Simulation summary

Calculations on Zr4B2SnGe (space group P-6m2) with HSE06 yield a density of electronic states g(E) within roughly 0.2 eV on either side of the Fermi level of 0.237 states/eV per atom.